Computed values

| crystal | symmetry | case | theory | result | expt. |
|---|---|---|---|---|---|
| RuCoPdNiSi8 | Cm | - | WC | density of states N(E) averaged over approximately E_F ± 0.4 eV 0.276 states/eV per atom | - |
| NiPdSi2(010) surface | #31 | d_slab = 16.1 Å | GGA-PBEsol | workfunction 4.8 eV | - |
| tetragonal tungsten disilicide(001) surface | #139 | d_slab = 7.8 Å | PW91 | computed VBM–CBM gap 0.0 eV | WSi2 (hexagonal, P6222): band gap 0.4 eV (film, thermal gap from intrinsic region above 800 K, metastable phase, sheet resistivity vs temperature) |
| NiRuGeSi(010) surface | #31 | d_slab = 11.0 Å | r²SCAN | mean distance to the closest neighbouring atom 2.354 angstrom; slab thickness between the outermost nuclei 9.997 angstrom; shortest interatomic distance 2.317 angstrom | - |